## CdIn (P-6m2)
r2SCAN results
calculated band-gap energy: 0.00 eV